compound  case  method  remark  result
iPrOH adsorbed on TiN(111), with a full layer of O in the places of the next N  coverage 1.08 per nm², intact  vdW-DF2  an idealized termination; a bond of the surface opens  shortest bond from adsorbate O to surface Ti 2.10 Å
SOCl<sub>2</sub> on clean anatase TiO<sub>2</sub>(101)  intact molecule, surface coverage 0.86 nm^-2  r2SCAN+rVV10  -  shortest bond from adsorbate O to surface Ti 2.30 Å; largest change in S-O bond length on adsorption 0.022 Å; largest change in S-Cl bond length on adsorption -0.019 Å
O<sub>2</sub> on clean C54-TiSi<sub>2</sub>(001)  intact molecule, surface coverage 0.64 nm^-2  rev-vdW-DF2  the thin slab distorts; the surface is metastable, as it has a lower form; at best metastable, as a reacted form is lower in r2SCAN+rVV10  shortest bond from adsorbate O to surface Ti 1.90 Å